As measured, unstrained TaC (NaCl type, Fm-3m) has a density of 14.5 g/cm³ (X-ray density). At the PBE level, rock-salt TaC (Fm-3m) (-2.4% biaxial strain in the (001) plane) shows a density of 14.83 g/cm³, a mean distance to the nearest neighbour of 2.186 Å, a shortest distance from C to its first shell of neighbours of 2.186 Å, a longest distance from C to its first shell of neighbours of 2.261 Å and a strain normal to the (001) plane of 0.978 %. According to PET-OMat-S (machine-learned potential), NiAg3 intermetallic (Pm-3m) has a volume of 16 Å³/atom.